compound  symmetry  theory  lattice parameter a [angstrom]  b [angstrom]  lattice constant c [angstrom]  mass per unit volume [g/cc]  average distance from each atom to its closest neighbor [angstrom]  d_min(Ti–first shell) [angstrom]
VNbTi2Si8  C222  GGA-PBEsol  8.149  8.482  4.720  4.726  2.501  2.527